{"formula": "Ga3B19N16", "sg": "P-3m1", "xc": "r2SCAN meta-GGA", "magnetic moment [Bohr magnetons per atom]": 0.0}